| compound | space group | case | method | result | measured |
|---|---|---|---|---|---|
| KNbO3 | Pm-3m | - | HSE06+D3 | cell parameter a 3.954 Å | a = 4.021 Å (cubic perovskite, high-temperature cubic phase) |
| Na2Be4(B2O5)(BO3)2 | No. 1 | using the r²SCAN-relaxed structure | PBE0 | theoretical minimum direct energy gap 7.61 eV | - |